First-principles data

Within r2SCAN meta-GGA, RbH2I3O9(001) (space group P1) (terminated by HO (out of HO2), with O beneath, from the bulk band edges) is found to have an E_vac − E_VBM of 7.45 eV.
Within HSE06 hybrid DFT, the (111) surface of strontium peroxide (SrO2) (space group C2/c) (O-terminated, with Sr, O and O beneath, from the bulk band edges) is found to have an E_vac − E_VBM of 4.84 eV.
Within HSE06 hybrid DFT, Mg3BiSb(01-11) (space group P3m1) (Sb-terminated, with Mg beneath, from the bulk band edges) is found to have an E_vac − E_VBM of 5.07 eV.
Within r2SCAN meta-GGA, Mg3ZnO4(110) (space group P-43m) (MgZnO2-terminated, with Mg2O2 beneath, from the bulk band edges) is found to have an E_vac − E_VBM of 6.35 eV.
Within HSE06 hybrid DFT, the (110) surface of AgInTeS (space group I212121) (ending in Te over AgIn, from the bulk band edges) is found to have an E_vac − E_VBM of 5.86 eV.
Sr3In2O6(101) (space group I4/mmm) (InO-terminated, with O beneath, from the bulk band edges) was studied in HSE06 hybrid DFT, where its E_vac − E_VBM equals 4.95 eV.
Within HSE06 hybrid DFT, the (11-1) surface of tantalum dioxide (TaO2) (space group P2_1/c) (O-terminated, with O and Ta beneath, from the bulk band edges) is found to have an E_vac − E_VBM of 4.18 eV.
Within HSE06 hybrid DFT, Ag2In2Te3S(110) (space group C2) (Te-terminated, with In beneath, from the bulk band edges) is found to have an E_vac − E_VBM of 5.56 eV.
Within r²SCAN+rVV10, the (10-12) surface of Sr3Se2S (space group P-3m1) (ending in Sr3Se2S over Sr3Se2S, from the bulk band edges) is found to have an E_vac − E_VBM of 4.76 eV.
Within HSE06 hybrid DFT, MgZnS2(10-12) (space group P3m1) (terminated by a half-occupied layer of Mg, with S beneath, from the bulk band edges) is found to have an E_vac − E_VBM of 7.30 eV.
Within HSE06 hybrid DFT, Be2SeS(110) (space group I-42d) (Be2SeS-terminated, with Be2SeS beneath, from the bulk band edges) is found to have an E_vac − E_VBM of 6.72 eV.
Within r²SCAN+rVV10, the (0001) surface of RbHoSe2 (space group R-3m) (ending in half a plane of Rb over Se, from the bulk band edges) (remark: The ionisation energy lies outside the usual range, so it may be wrong; 4f levels left out) is found to have an E_vac − E_VBM of 1.70 eV.
As measured, Se (P3121) has an ionisation energy of 6 eV (photoemission threshold). Within HSE06 hybrid DFT, trigonal selenium(11-20) (space group P3_121) (terminated by 2 Se, with Se beneath, from the bulk band edges) is found to have an E_vac − E_VBM of 5.40 eV.
The (103) surface of Cu2GaAlSe4 (space group I-42m) (ending in half a plane of Cu over Se and Ga, from the bulk band edges) was studied in r2SCAN meta-GGA, where its E_vac − E_VBM equals 4.92 eV.
The (10-11) surface of Li2CeP2 (space group P-3m1) (ending in Li over P, from the bulk band edges) was studied in r2SCAN meta-GGA, where its E_vac − E_VBM equals 4.46 eV.
Within r2SCAN meta-GGA, Mg3NF3(210) (space group Pm-3m) (terminated by a half-occupied layer of MgF2, with Mg2NF beneath, from the bulk band edges) is found to have an E_vac − E_VBM of 5.76 eV.
Within r²SCAN+rVV10, the (110) surface of AgMg2InSe4 (space group Cm) (ending in Se over Mg, from the bulk band edges) is found to have an E_vac − E_VBM of 5.04 eV.
Within HSE06 hybrid DFT, monoclinic gadolinia(100) (GdO-terminated, with O beneath, from the bulk band edges) is found to have an E_vac − E_VBM of 5.16 eV.
HfVO4(001) (space group C2/m) (O-terminated, with O and HfV beneath, from the bulk band edges) was studied in HSE06 hybrid DFT, where its E_vac − E_VBM equals 7.59 eV.
Within HSE06 hybrid DFT, the (100) surface of YBO3 (space group Cmcm) (ending in YBO3 over O, from the bulk band edges) is found to have an E_vac − E_VBM of 7.24 eV.
Within HSE06 hybrid DFT, the (111) surface of Cu3TaTe4 (space group P-43m) (ending in 3 Cu over 3 Te, from the bulk band edges) is found to have an E_vac − E_VBM of 6.04 eV.
NiMnSc2O6(111) (space group P2_1/c) (terminated by 3 O, with 2 O beneath, from the bulk band edges) was studied in HSE06 hybrid DFT, where its E_vac − E_VBM equals 7.29 eV.
BaCoP2O7(010) (space group P-1) (CoO2-terminated, with O beneath, from the bulk band edges) was studied in r²SCAN+U, where its E_vac − E_VBM equals 6.59 eV.
Within r²SCAN+rVV10, the (-111) surface of C12H36AgBiI12N4 (space group P-1) (ending in H (out of C2NH) over half a plane of C2H6I2, H, H, HI, C2N (out of C2NH) and C, from the bulk band edges) is found to have an E_vac − E_VBM of 5.32 eV.